r2SCAN+D3(BJ) run on triclinic S3Se4Te2Y6 in P1 finished: formation energy from the elements = -2.10 eV/atom
PET-OMAD-S (machine-learned potential) run on hexagonal GaNNb2 in P63/mmc finished: formation energy from the elements = -0.83 eV/atom
DFT (PBEsol) run on beta-BW finished: formation energy from the elements = -0.41 eV/atom; vs lab value: BW (I41/amd): formation enthalpy -0.369 eV/atom (298 K)
rVV10 run on SnGeTe3 in P-31m finished: formation energy from the elements = -0.13 eV/atom
DFT (PBEsol) run on triclinic C3MoTaTi2 in P-1 finished: formation energy from the elements = -0.70 eV/atom
rMS-RPBEl run on MgCu2-type Co2La (remark: doubtful: it includes the strain energy of another functional's geometry) finished: formation energy from the elements = -0.02 eV/atom
DFT (PBEsol) run on rhombohedral Al4CoIrRh2 in R-3m finished: formation energy from the elements = -0.92 eV/atom
AM05 run on Ca8PtIn2 in C2/m (remark: doubtful: it includes the strain energy of another functional's geometry) finished: formation energy from the elements = -0.39 eV/atom
DFT-LDA run on ScAgF4 in P21/c (remark: doubtful: it includes the strain energy of another functional's geometry) finished: formation energy from the elements = -3.16 eV/atom
HSE06 hybrid DFT run on cubic CuMgNiY in F-43m (remark: doubtful: it includes the strain energy of another functional's geometry) finished: formation energy from the elements = -0.21 eV/atom
PET-MAD-S 1.6 (machine-learned potential) run on monoclinic N2STe2Y4 in C2/m finished: formation energy from the elements = -2.00 eV/atom
r2SCAN+D3(BJ) run on rhombohedral Al3Ga4P3Sb4 in R3m finished: formation energy from the elements = -0.29 eV/atom